Calculated properties

Crystal & System & Method & Remark & Result \\
\hline
reaction of adsorbed HF with adsorbed O to give adsorbed OH and adsorbed F on the Si-terminated (112) surface of tetragonal WSi$_{2}$ & - & harmonic transition-state theory on RPBE//rev-vdW-DF2 & the saddle is mainly another motion than the bond's breaking & log10 of the backward rate constant in site⁻¹ s⁻¹ at 300 °C and unit coverages -4.2 \\
zinc-blende SiC & Cl$_{C}$, defects of charge +3 at 1 × 10²⁰ cm⁻³, no scattering by free electrons or holes & PBEsol (partly with r²SCAN force constants) + T-matrix and Boltzmann transport & the same calculation in r2SCAN missed its lab check on dopants that give free carriers; may not be converged in the phonon mesh; from a small supercell, whose images affect the defect strongly & lattice thermal conductivity κ$_{L}$ at room temperature in the mass-only approximation for defect scattering 350 W m-1 K-1 \\
amorphous In-Ga-Zn-O (In:Ga:Zn = 1:3:6) & O atom (bonded to 1 In, 1 Ga and 2 Zn; to 1 In, 1 Ga and 1 Zn without the defect; 2.59 Å from the defect) at an O vacancy holding one H (charge -1; as H on metal; the missing O was bonded to 2 Ga and 2 Zn; nearest metals Ga at 1.3 Å, Zn at 1.8 Å, Zn at 2.0 Å, Zn at 3.1 Å and Ga at 3.6 Å) & r2SCAN & not checked against measurements; a learned potential made the glass; metals trap two of the electrons, and in HSE06 such forms are almost never as stable as charge +1; includes a lasting rearrangement of the glass; without the cell's charged background, about 0.2 eV higher per unit of positive charge; with the core hole its sign may differ & initial-state O 1s core-level binding energy shift relative to the O average in the defect-free film 0.18 eV; O 1s binding energy shift in the initial-state approximation, relative to the same atom without the defect 0.40 eV \\
crystalline SiO$_{2}$ in the α-cristobalite form, (101) face, with 4.9 F atoms/nm² & 1.63 nm² supercell & r²SCAN+rVV10 & - & HOMO level of the slab relative to vacuum -9.39 eV; absolute conduction band edge energy of the slab (vacuum scale) -2.32 eV \\